ordered WS<sub>1.5</sub>Se<sub>0.5</sub>, freestanding sheet, under an in-plane biaxial strain of +2% by LDA -> direction-averaged hole mass m<sub>h</sub> (harmonic mean) 1.414 m_0
Cu2ClBr (P3m1) by optB88-vdW -> direction-averaged hole mass m<sub>h</sub> (harmonic mean) 0.485 m_0
cubic ordered Ba<sub>0.75</sub>Sr<sub>0.25</sub>Te (Pm-3m), -2% uniaxial strain parallel to [110] by GGA-PBEsol -> direction-averaged hole mass m<sub>h</sub> (harmonic mean) 0.349 m_0, energy relative to the unstrained structure 1.887 meV/atom, applied uniaxial stress (σ > 0 for tension) -0.742 GPa
tetragonal HfZr<sub>2</sub>O<sub>6</sub> (I4/mmm) by GGA-PBE (remark: doubtful) -> direction-averaged hole mass m<sub>h</sub> (harmonic mean) 0.718 m_0
cubic InF<sub>3</sub> (Pm-3m), (110)-plane biaxial strain: -2% by LDA (remark: doubtful) -> direction-averaged hole mass m<sub>h</sub> (harmonic mean) 2.300 m_0
orthorhombic Al<sub>3</sub>PAs<sub>2</sub> (Imm2) by LDA -> direction-averaged hole mass m<sub>h</sub> (harmonic mean) 0.272 m_0, arithmetic mean of the Voigt and Reuss shear moduli 42.85 GPa, VRH-averaged elastic modulus E 109.0 GPa, ν (Hill average) 0.273, Vickers hardness (empirical model) 6.470 GPa
tetragonal PbTiO<sub>3</sub> (P4mm), (001)-plane biaxial strain: -1% by GGA-PBE (remark: doubtful) -> direction-averaged hole mass m<sub>h</sub> (harmonic mean) 0.464 m_0
Sr2HfZrO6 (P4/mmm), at 5 GPa by GGA-PBEsol (remark: doubtful) -> direction-averaged hole mass m<sub>h</sub> (harmonic mean) 1.211 m_0
Ca4PSbO (Cmcm), Amm2 order with 78% unlike pairs by r²SCAN -> direction-averaged hole mass m<sub>h</sub> (harmonic mean) 0.334 m_0
tetragonal Rb<sub>2</sub>PdBr<sub>4</sub> (P4/mmm) by GGA-PBE (remark: doubtful) -> direction-averaged hole mass m<sub>h</sub> (harmonic mean) 4.889 m_0
orthorhombic Na<sub>4</sub>Au<sub>2</sub>SbAs (Amm2), (100)-plane biaxial strain: -0.75% by GGA-PBEsol (remark: doubtful: the gap is so narrow that the bands may be inverted) -> direction-averaged hole mass m<sub>h</sub> (harmonic mean) 0.257 m_0
defect chalcopyrite CdGa2Se4 (I-4), -0.5% biaxial strain in the (001) plane by GGA-PBE -> direction-averaged hole mass m<sub>h</sub> (harmonic mean) 0.308 m_0, energy relative to the unstrained structure 0.231 meV/atom, average in-plane normal stress (+ tensile, − compressive) -0.201 GPa
tetragonal BaCaMoWO<sub>8</sub> (I-4) by GGA-PBE (remark: doubtful) -> direction-averaged hole mass m<sub>h</sub> (harmonic mean) 2.591 m_0
rhombohedral Sr<sub>3</sub>VMnO<sub>8</sub> (R3m), (0001)-plane biaxial strain: +3% by TPSS -> direction-averaged hole mass m<sub>h</sub> (harmonic mean) 3.836 m_0, maximum spin magnetic moment on a single atom 1.553 Bohr magnetons
LuScSi2O7 (C2), +2.4% biaxial strain in the (100) plane by GGA-PBE (remark: doubtful) -> direction-averaged hole mass m<sub>h</sub> (harmonic mean) 3.056 m_0
Li12Au4SO11 (Amm2) by GGA-PBEsol -> direction-averaged hole mass m<sub>h</sub> (harmonic mean) 1.771 m_0
tetragonal Ba<sub>4</sub>ZrTiSn<sub>2</sub>O<sub>12</sub> (I4/mmm), (100)-plane biaxial strain: +2% by GGA-PBEsol (remark: doubtful) -> direction-averaged hole mass m<sub>h</sub> (harmonic mean) 1.296 m_0
tetragonal LaYSc<sub>2</sub>O<sub>6</sub> (P4/mmm) by r²SCAN -> direction-averaged hole mass m<sub>h</sub> (harmonic mean) 0.717 m_0
cubic VCoSi (F-43m), ε<sub>biax</sub> = -3% in the (001) plane, all other strains zero by WC -> direction-averaged hole mass m<sub>h</sub> (harmonic mean) 0.618 m_0
tetragonal WO<sub>3</sub> (P4/nmm) by GGA-PBE (remark: doubtful) -> direction-averaged hole mass m<sub>h</sub> (harmonic mean) 1.654 m_0
monoclinic Sc<sub>2</sub>InAlN<sub>4</sub> (P2/m), +3.6% shear deformation between [100] and [010] by GGA-PBEsol -> direction-averaged hole mass m<sub>h</sub> (harmonic mean) 0.627 m_0, energy relative to the unstrained structure 5.835 meV/atom, tangential stress 4.768 GPa
rhombohedral KSe<sub>3</sub>Cl (R3m) by GGA-PBEsol (remark: doubtful) -> direction-averaged hole mass m<sub>h</sub> (harmonic mean) 1.573 m_0
rhombohedral Mg<sub>2</sub>PBr (R3m) by PBE+D3(BJ) (remark: doubtful) -> direction-averaged hole mass m<sub>h</sub> (harmonic mean) 0.392 m_0
monoclinic Sr<sub>2</sub>WO<sub>5</sub> (C2/m) by GGA-PBEsol (remark: doubtful) -> direction-averaged hole mass m<sub>h</sub> (harmonic mean) 3.208 m_0